Computed values

Formula & Symmetry & System & Theory & Remark & Result \\
\hline
Y$_{2}$Cu$_{7}$Al & No. 115 & neutral vacant Cu site (site 2 of 5), 40-atom supercell, referenced to the pure elements & MACE-MPA-0 (machine-learned potential) & - & defect formation enthalpy ΔH$_{f}$ 0.89 eV \\
Ga$_{4}$AlPSb$_{4}$ & No. 44 & - & PET-OMAD-S (machine-learned potential) & - & bulk modulus 53 GPa \\
LuNiPb & No. 189 & - & hybrid DFT (HSE06) & - & heat of formation -0.50 eV per atom \\
YLuCl$_{2}$F$_{4}$ & No. 139 & - & AM05 & doubtful: it includes the strain energy of another functional's geometry & mixing energy relative to YLuF$_{6}$ and YLuCl$_{6}$ in the Fm$\bar{3}$m structure -8.392 meV/atom \\
VMo$_{3}$ & - & (010) surface slab, ≈9-Å-thick layer, film plane {110} in the underlying cubic frame & DFT (r2SCAN) & - & work function φ 4.66 eV \\
Sr$_{3}$Ni$_{4}$Sb$_{4}$ & No. 121 & - & DFT (r2SCAN) & - & cell parameter a 7.935 Å; unit-cell parameter c 7.931 Å \\
MoSn$_{5}$ & No. 140 & neutral Mo antisite on the Sn site (9-fold site), 24-atom cell, Mo-rich growth conditions & r2SCAN+D3(BJ) & - & defect formation enthalpy ΔH$_{f}$ 2.22 eV \\
CsHg$_{2}$GaTe$_{4}$ & No. 23 & P dopant on a Te site, site fraction 1/16 & DD-r2SCANH & - & theoretical max. energy gap near E$_{F}$ 1.873 eV; theoretical E$_{gap}$ (HOMO-LUMO) 1.873 eV; total spin magnetic moment of the cell 1 μB; maximum local spin moment 0.368 μB \\
MgAg$_{3}$ & No. 12 & neutral vacant Ag site (site 1 of 3), 32 atoms per supercell & DFT (PBEsol) & - & density of states within about 0.4 eV of the Fermi energy 0.263 states/eV per atom \\
ScHf$_{5}$N$_{5}$ & No. 2 & - & r2SCAN+SOC & - & density of states within about 0.4 eV of the Fermi energy 0.309 states/eV per atom \\
TaW$_{4}$Mo & No. 11 & - & HSE12 & - & density of states within about 0.4 eV of the Fermi energy 0.286 states/eV per atom \\
LaNiRuGe2 & I-4m2 & (100) surface, 10.2 Å film & optB88-vdW & - & work function φ 3.54 eV \\
Pb5S3Te2 & R-3m & (010) surface, 6.5 Å film & DFT (LDA) & - & theoretical E$_{gap}$ 0.00 eV \\
Fr₂NaAlCl₆ & Fm-3m, cubic & Ca(Na), 1 of 4 replaced & PET-MAD-S 1.6 (machine-learned potential) & - & substitution energy 0.24 eV \\
vanadium nitride & No. 109 & (110)-oriented surface, film thickness 4.7 Å & r2SCAN+rVV10 & - & theoretical smallest direct gap 0.264 eV \\
LaPdSi$_{2}$ & No. 63 & - & DFT (r2SCAN) & - & volume 19.7 A^3/atom \\